r2SCAN meta-GGA predicts that Mo3B4 (space group Immm) has a net magnetic moment μ of 0.00 μ_B/atom. r2SCAN+rVV10 predicts that CuAlSnS4 (space group Imma) has a net magnetic moment μ of 0.00 μ_B/atom. r2SCAN+rVV10 predicts that Na3Zn2O4 (space group Pnnm) (remark: the magnetic order is undecided) has a net magnetic moment μ of 0.00 μ_B/atom. r2SCAN+rVV10 gives InHf4S8 (space group R-3m) a net magnetic moment μ of 0.00 μ_B/atom. r2SCAN meta-GGA gives TmAcO3 (space group Pnma) (remark: 4f moments left out) a net magnetic moment μ of 0.00 μ_B/atom. HSE06 hybrid DFT predicts that HgGaSbTe (space group Pmn21) has a net magnetic moment μ of 0.00 μ_B/atom. HSE06 hybrid DFT predicts that Ca7AgV8O16 (space group C2) (remark: the magnetic order is undecided) has a net magnetic moment μ of 0.03 μ_B/atom. r2SCAN meta-GGA gives Ru3Rh (space group P63/mmc) a net magnetic moment μ of 0.00 μ_B/atom.